DFT results

Si(100)-(2×1)-H phase with all dimers doubly occupied as H–Si–Si–H, band of the scissor of CH2 bonded to C and Si (one mode per cell) at the reacting site after the step Si-H* + Si(nPr)(OMe)3 → Si-Si(nPr)(OMe)2* + MeOH, 1.2 nm² surface cell | GGA-PBEsol (remark: not checked against measurements; the product may have lower forms; rough, from few k-points) | infrared intensity (per cell, summed over both in-plane directions): 3.3 km/mol
α-cristobalite SiO2(101) surface with 4.9 NH2/nm², band of the wag of CH2 bonded to C and N (mixed with the umbrella of CH3 bonded to C; 3 modes per cell) at the reacting site after the step N-H* + Hf(NEtMe)4 → N-Hf(NEtMe)3* + HNEtMe, 1.6 nm² surface cell | r²SCAN+rVV10 (remark: not checked against measurements; one of several forms of this termination; the product may have lower forms) | infrared intensity (per cell, field normal to the surface): 4.6 km/mol